Calculated properties

Crystal; Symmetry; Theory; Result
Ni2IrB; Cmcm; DFT-r2SCAN; "shear modulus 88.1 GPa; Young's modulus 239 GPa; Poisson ratio 0.35; density 13 g/cm³; hydrostatic bulk modulus 272 GPa; universal anisotropy index 0.70"
RbTlGe2F6; C2/c, No. 15; DFT-r2SCAN; "field gradient Vzz (Rb) -5.09 ×10²¹ V/m²; field gradient's asymmetry (Rb) 0.58; quadrupole coupling size (Rb) 16.4 MHz; highest NQR line (Rb) 8.66 MHz; field gradient Vzz (Tl) 5.66 ×10²¹ V/m²; field gradient's asymmetry (Tl) 0.31"
Rb2BeTiSe4; Fddd; r2SCAN + spin-orbit coupling; "valence spin splitting 0.00 meV; valence spin splitting coefficient α 0.00 eV Å; conduction spin splitting 0.00 meV; conduction spin splitting coefficient α 0.00 eV Å"
Au6In5; Cmmm, No. 65; DFT-r2SCAN; "interband ε2 (0.5 eV) 149; interband ε2 (0.75 eV) 86; interband ε2 (1 eV) 68; interband ε2 (1.25 eV) 44; interband ε2 (1.5 eV) 31; interband ε2 (2 eV) 14"